Calculated properties

When the gas-phase ion-pair formation e⁻ + GeFBr3 → GeBr3⁺ + F⁻ + e⁻ is calculated with CCSD(T)//ωB97X-D3(BJ) (remark: not checked against measurements), the thermodynamic threshold energy at 0 K is 9.77 eV. When the dissociative (e,2e) reaction of gas-phase SnH3F leading to neutral SnH3 and the F⁺ ion is calculated with ωB97M-V//ωB97X-D3(BJ) (remark: not checked against measurements), the thermodynamic threshold energy at 0 K is 22.43 eV. When the gas-phase dissociative ionization e⁻ + YCl3(PH3) → YCl3⁺ + PH3 + 2 e⁻ is calculated with CCSD(T)//ωB97X-D3(BJ) (remark: not checked against measurements), the thermodynamic threshold energy at 0 K is 11.58 eV. When the dissociative (e,2e) ionization of gas-phase Ga(NH2) to NH2⁺ and neutral Ga is calculated with PBE0-D3(BJ)//ωB97X-D3(BJ) (remark: not checked against measurements), the thermodynamic threshold energy at 0 K is 14.67 eV. When the dissociative (e,2e) reaction of gas-phase SnHBr2 leading to neutral SnBr2 and the H⁺ ion is calculated with r2SCAN-D4//ωB97X-D3(BJ) (remark: not checked against measurements), the thermodynamic threshold energy at 0 K is 14.79 eV. We ran r2SCAN-D4//ωB97X-D3(BJ) on the gas-phase ion-pair formation e⁻ + Sn(nBu)Cl3 → SnCl3⁻ + nBu⁺ (rearranged) + e⁻ (remark: not checked against measurements) and found that its thermodynamic threshold energy at 0 K is 5.66 eV. When the gas-phase fragmentation of H2NCH2CH2NH2 into separated NH2CH2CH2⁺ (isomerized) and NH2⁻ ions by inelastic electron scattering (parent molecule: ethylenediamine) is calculated with PBE0-D3(BJ)//ωB97X-D3(BJ) (remark: not checked against measurements), the thermodynamic threshold energy at 0 K is 8.29 eV. We ran B2GP-PLYP-D3(BJ)//ωB97X-D3(BJ) on the gas-phase dissociative ionization e⁻ + CF3NF2 → CF3 + NF2⁺ + 2 e⁻ (parent molecule: pentafluoromethylamine) (remark: this method's mean absolute error is over its lab check's limit) and found that its thermodynamic threshold energy at 0 K is 14.22 eV.